Relaxed structures from a DFT study of Hf on La's site next to Si on La's site in La2O3 (P-3m1); at a 4-fold site of O

They can include metastable forms, forms that only their symmetry keeps from distorting, and reference structures, such as a clean host or a free molecule. Many lattices were held, and may come from another functional. Learned potentials proposed many of the starting structures, and made any amorphous part.

A supercell with the defect (1 Hf, 26 La, 42 O and 1 Si atoms, charge +2), relaxed in r2SCAN:
70
Lattice="9.8381 -3.408 0 1.9676 -10.224 -6.127 -1.9676 10.224 -6.127" pbc="T T T"
La 7.796 -4.642 -10.67
La 5.98 -1.268 -10.66
La 1.96 -1.148 -10.633
La 0.078 2.232 -10.625
O 5.934 1.064 -10.197
O 9.823 -5.715 -10.089
O 3.947 -2.32 -10.073
O 7.941 -2.344 -10.035
O 1.983 1.092 -9.874
O 9.911 -8.138 -8.369
O 7.723 -4.62 -8.277
O 5.902 -1.196 -8.296
O 3.924 2.304 -8.258
O 7.937 2.307 -8.335
O 3.909 -4.628 -8.204
O 1.989 -1.175 -8.193
O -0.017 2.301 -8.145
La 7.799 -9.058 -7.681
La 9.786 -5.762 -7.652
La 5.928 1.161 -7.695
La 3.975 4.617 -7.686
La 5.862 -5.885 -7.638
La 3.925 -2.303 -7.633
La 7.893 -2.33 -7.554
La 0.096 4.587 -7.603
La 1.965 -5.751 -7.54
La 1.94 1.152 -7.522
O 7.772 -6.996 -6.363
O 9.66 -3.836 -6.255
O 2.242 3.832 -6.278
O 10.058 -10.361 -6.181
O 5.504 -10.077 -6.218
O 2.349 -10.006 -6.176
O 3.952 -7.338 -6.183
O 5.991 3.516 -6.197
O 1.933 -3.527 -6.12
O 7.451 0.252 -6.117
O 0.036 6.793 -6.149
O 3.868 0.084 -6.005
O 4.023 6.791 -6.017
O 6.017 -3.179 -5.892
La 1.83 -1.011 -4.679
La 5.91 -1.002 -4.657
La 7.823 2.178 -4.661
La 3.742 2.26 -4.682
La 9.919 -7.979 -4.591
La 3.967 -4.372 -4.582
La 7.928 -4.405 -4.628
O 1.32 1.504 -4.63
La 1.981 5.601 -4.639
La 5.881 -7.979 -4.536
O 5.935 -5.647 -4.084
O 2.08 -5.685 -3.955
O 3.824 -2.125 -3.967
O 8.429 -1.883 -4.019
O 0.032 3.905 -4.029
O 9.834 -5.697 -3.94
O 5.776 1.288 -3.89
Si 0.077 2.252 -3.875
O 3.897 4.437 -3.874
O 1.917 -0.739 -2.277
O 3.533 2.007 -2.275
O 3.967 -4.362 -2.247
O 7.962 -4.367 -2.212
O 5.955 -1.168 -2.163
O 0.362 2.066 -2.232
La 3.855 -2.149 -1.583
La 9.852 -5.658 -1.532
La 7.946 -2.205 -1.42
Hf 2.006 1.062 -1.188

A supercell with the defect (1 Hf, 26 La, 42 O and 1 Si atoms, charge +2), relaxed in HSE06:
70
Lattice="9.8381 -3.408 0 1.9676 -10.224 -6.127 -1.9676 10.224 -6.127" pbc="T T T"
La 7.794 -4.64 -10.661
La 5.994 -1.279 -10.637
La 1.957 -1.151 -10.631
La 0.088 2.228 -10.621
O 5.948 1.057 -10.2
O 9.822 -5.709 -10.084
O 3.951 -2.312 -10.069
O 7.953 -2.345 -10.013
O 1.998 1.086 -9.876
O 9.892 -8.14 -8.379
O 7.717 -4.622 -8.278
O 5.901 -1.202 -8.285
O 3.939 2.303 -8.261
O 7.953 2.291 -8.338
O 3.912 -4.622 -8.21
O 1.985 -1.186 -8.198
O -0.008 2.297 -8.132
La 7.775 -9.046 -7.707
La 5.855 -5.9 -7.659
La 9.774 -5.764 -7.66
La 3.916 -2.311 -7.652
La 5.942 1.162 -7.709
La 3.988 4.614 -7.689
La 1.95 -5.735 -7.552
La 7.899 -2.344 -7.561
La 0.128 4.594 -7.618
La 1.96 1.143 -7.548
O 7.728 -7.019 -6.399
O 2.261 3.844 -6.281
O 10.105 -10.384 -6.172
O 5.493 -10.084 -6.23
O 2.365 -9.997 -6.16
O 3.966 -7.357 -6.173
O 9.639 -3.866 -6.239
O 6.029 3.552 -6.233
O 0.053 6.782 -6.153
O 1.92 -3.572 -6.135
O 7.395 0.275 -6.086
O 3.82 0.098 -5.988
O 4.05 6.793 -5.983
O 6.036 -3.157 -5.86
La 1.806 -1.002 -4.667
La 5.884 -0.987 -4.663
La 7.803 2.181 -4.66
La 3.707 2.256 -4.671
La 9.941 -7.993 -4.578
La 3.98 -4.367 -4.568
La 7.923 -4.392 -4.616
O 1.307 1.505 -4.61
La 1.995 5.612 -4.643
La 5.892 -7.98 -4.537
O 5.938 -5.652 -4.078
O 3.799 -2.128 -3.973
O 8.424 -1.874 -3.998
O 0.032 3.91 -4.019
O 2.102 -5.688 -3.94
O 9.823 -5.716 -3.941
O 5.751 1.31 -3.898
Si 0.069 2.261 -3.857
O 3.9 4.432 -3.881
O 1.907 -0.744 -2.278
O 3.519 2.007 -2.283
O 3.988 -4.353 -2.247
O 7.962 -4.356 -2.216
O 5.94 -1.161 -2.168
O 0.351 2.077 -2.217
La 3.839 -2.134 -1.604
La 9.837 -5.669 -1.544
La 7.937 -2.189 -1.434
Hf 2 1.059 -1.175

A supercell with the defect (1 Hf, 26 La, 42 O and 1 Si atoms, charge +2), relaxed in PBEsol:
70
Lattice="9.8381 -3.408 0 1.9676 -10.224 -6.127 -1.9676 10.224 -6.127" pbc="T T T"
La 7.792 -4.642 -10.665
La 5.983 -1.29 -10.638
La 1.949 -1.143 -10.634
La 0.086 2.237 -10.625
O 5.952 1.053 -10.2
O 9.823 -5.722 -10.086
O 3.934 -2.304 -10.058
O 7.95 -2.346 -10.017
O 1.996 1.091 -9.876
O 9.879 -8.14 -8.378
O 7.72 -4.622 -8.29
O 5.899 -1.214 -8.293
O 3.937 2.295 -8.263
O 7.952 2.283 -8.339
O 3.922 -4.617 -8.223
O 1.971 -1.178 -8.198
O -0.01 2.302 -8.14
La 7.769 -9.056 -7.698
La 5.857 -5.907 -7.658
La 9.765 -5.77 -7.659
La 3.904 -2.31 -7.652
La 5.942 1.156 -7.708
La 3.993 4.605 -7.687
La 1.954 -5.719 -7.558
La 7.898 -2.35 -7.568
La 0.142 4.607 -7.623
La 1.957 1.147 -7.548
O 7.723 -7.017 -6.413
O 2.255 3.854 -6.287
O 10.139 -10.383 -6.175
O 5.494 -10.082 -6.225
O 2.361 -9.982 -6.159
O 3.985 -7.347 -6.165
O 9.625 -3.863 -6.241
O 1.916 -3.577 -6.15
O 6.027 3.518 -6.226
O 0.063 6.852 -6.235
O 7.375 0.263 -6.074
O 3.822 0.091 -5.986
O 4 6.742 -5.907
O 6.036 -3.165 -5.845
La 1.807 -1.001 -4.673
La 5.879 -1.001 -4.657
La 3.719 2.247 -4.677
La 7.787 2.169 -4.655
La 2.029 5.621 -4.652
La 9.945 -7.994 -4.576
La 3.994 -4.371 -4.571
La 7.922 -4.387 -4.604
O 1.319 1.502 -4.629
La 5.892 -7.982 -4.539
O 5.95 -5.655 -4.062
O 3.79 -2.132 -3.973
O 8.414 -1.881 -3.99
O 0.022 3.933 -4.035
O 2.107 -5.677 -3.93
O 9.826 -5.715 -3.936
O 5.752 1.291 -3.891
Si 0.071 2.271 -3.871
O 3.905 4.419 -3.878
O 4.003 -4.357 -2.254
O 1.9 -0.737 -2.289
O 3.533 2.01 -2.287
O 7.964 -4.352 -2.194
O 5.946 -1.172 -2.15
O 0.361 2.094 -2.217
La 3.815 -2.135 -1.6
La 9.85 -5.679 -1.537
La 7.97 -2.176 -1.442
Hf 2.003 1.066 -1.174

A supercell with the defect (1 Hf, 26 La, 42 O and 1 Si atoms, charge +2), relaxed in RPBE:
70
Lattice="9.8381 -3.408 0 1.9676 -10.224 -6.127 -1.9676 10.224 -6.127" pbc="T T T"
La 7.799 -4.636 -10.674
La 5.976 -1.267 -10.661
La 1.959 -1.154 -10.632
La 0.078 2.232 -10.624
O 5.939 1.064 -10.199
O 9.822 -5.713 -10.089
O 3.948 -2.321 -10.074
O 7.942 -2.339 -10.034
O 1.985 1.09 -9.877
O 9.913 -8.134 -8.37
O 7.72 -4.615 -8.278
O 5.899 -1.195 -8.292
O 3.929 2.302 -8.255
O 7.942 2.306 -8.333
O 3.91 -4.627 -8.202
O 1.989 -1.178 -8.19
O -0.016 2.3 -8.135
La 7.804 -9.057 -7.681
La 9.781 -5.76 -7.651
La 5.934 1.161 -7.695
La 3.978 4.617 -7.684
La 5.864 -5.885 -7.64
La 3.926 -2.306 -7.633
La 7.893 -2.328 -7.552
La 0.101 4.586 -7.599
La 1.963 -5.745 -7.539
La 1.944 1.149 -7.525
O 7.766 -7 -6.37
O 9.652 -3.835 -6.256
O 2.237 3.839 -6.282
O 10.056 -10.359 -6.186
O 5.522 -10.089 -6.212
O 2.339 -10.02 -6.166
O 3.958 -7.323 -6.172
O 5.998 3.528 -6.207
O 1.931 -3.53 -6.117
O 7.455 0.251 -6.118
O 0.04 6.789 -6.141
O 3.863 0.087 -6.001
O 4.028 6.802 -6.021
O 6.015 -3.183 -5.892
La 1.831 -1.019 -4.68
La 5.906 -1.002 -4.661
La 7.827 2.179 -4.664
La 3.746 2.257 -4.682
La 9.923 -7.98 -4.589
La 3.971 -4.379 -4.584
La 7.925 -4.402 -4.628
O 1.326 1.5 -4.64
La 1.98 5.603 -4.642
La 5.887 -7.978 -4.534
O 5.939 -5.651 -4.083
O 2.082 -5.69 -3.955
O 3.823 -2.129 -3.974
O 8.41 -1.883 -4.035
O 0.028 3.923 -4.046
O 9.828 -5.701 -3.945
O 5.778 1.29 -3.896
Si 0.07 2.257 -3.885
O 3.9 4.438 -3.882
O 1.918 -0.752 -2.281
O 3.542 2.008 -2.28
O 3.972 -4.362 -2.247
O 7.96 -4.362 -2.213
O 5.951 -1.167 -2.166
O 0.353 2.074 -2.227
La 3.856 -2.151 -1.584
La 9.846 -5.658 -1.531
La 7.936 -2.201 -1.418
Hf 2.01 1.057 -1.18
